Calculated properties

We ran DFT-PBEsol on PtPdTe2 (0 0 1) (C2/m, #12) (film 6.8 angstroms in thickness) and found that its density of states within about 0.2 eV of the Fermi level is 0.539 states/eV per atom.

When the (001) surface of BaPtAs (P213) (6.8 Å film) is calculated with DFT-PBE, the density of states within about 0.2 eV of the Fermi level is 0.325 states/eV per atom.

When Al2Mg (Cmmm, #65) is calculated with DFT-r2SCAN, the density of states within about 0.2 eV of the Fermi level is 0.369 states/eV per atom.

We ran DFT-PBE on LaB6 (1 1 1) (Pm-3m, #221) (film 11.9 angstroms in thickness) and found that its density of states within about 0.2 eV of the Fermi level is 0.112 states/eV per atom.

When GaRuZrMg (1 1 0) (F-43m, #216) (film 6.8 angstroms in thickness) is calculated with DFT-PBEsol, the density of states within about 0.2 eV of the Fermi level is 0.752 states/eV per atom.

We ran DFT-PBEsol on a (111) film of Au (about 12 Å thick) and found that its density of states within about 0.2 eV of the Fermi level is 0.301 states/eV per atom.

We ran DFT-PBEsol on VSiC2 (11-20) (P3m1, #156) (film 4.7 angstroms in thickness) and found that its density of states within about 0.2 eV of the Fermi level is 0.395 states/eV per atom.

When AlMo3 (0 1 0) (Immm, #71) (film 4.4 angstroms in thickness) is calculated with DFT-PBE, the density of states within about 0.2 eV of the Fermi level is 1.155 states/eV per atom.

When CuPt-ordered In0.5Ga0.5Sb (R3m, #160) is calculated with DFT-PBEsol (remark: doubtful), the density of states within about 0.2 eV of the Fermi level is 0.022 states/eV per atom.

We ran DFT-PBE on anti-rutile Ti2N (0 0 1) (film 4.5 angstroms in thickness) and found that its density of states within about 0.2 eV of the Fermi level is 1.059 states/eV per atom.

When Sn (1 1 0) (Fm-3m, #225) (film 6.8 angstroms in thickness) is calculated with BLYP, the density of states within about 0.2 eV of the Fermi level is 0.438 states/eV per atom.

When the (001) surface of HfZrSi2 (P21/c) (12.2 Å film) is calculated with DFT-PBE, the density of states within about 0.2 eV of the Fermi level is 0.589 states/eV per atom.

We ran DFT-PBE on WTiC (11-20) (P3m1, #156) (film 6.0 angstroms in thickness) and found that its density of states within about 0.2 eV of the Fermi level is 0.913 states/eV per atom.

We ran PBE+SOC on Ag2Y (I4/mmm, #139) and found that its density of states within about 0.2 eV of the Fermi level is 0.394 states/eV per atom and its mean Fermi velocity is 5.845 10⁵ m/s.

We ran DFT-r2SCAN on NbTa2Ge6 (0 0 1) (C222, #21) (film 20.4 angstroms in thickness) and found that its density of states within about 0.2 eV of the Fermi level is 0.538 states/eV per atom.

We ran DFT-PBE on Ti2FeS2Se2 (C2/m, #12) and found that its density of states within about 0.2 eV of the Fermi level is 0.558 states/eV per atom.